DFT results

amorphous ternary oxide containing indium and zinc in a mole ratio of 1 to 3, O atom (bonded to 2 In and 2 Zn; 3.90 Å from the defect) at an O vacancy (charge 0; the missing O was bonded to 3 In and 1 Zn; nearest metals In at 1.8 Å, In at 2.0 Å, Zn at 2.5 Å, In at 2.7 Å and In at 3.5 Å) | HSE06 on r2SCAN geometries (remark: such values missed their lab check; a learned potential made the glass; it may ionize in a larger cell; the sign means little, as η is near 1) | quadrupole coupling C_Q of ¹⁷O: 2.78 MHz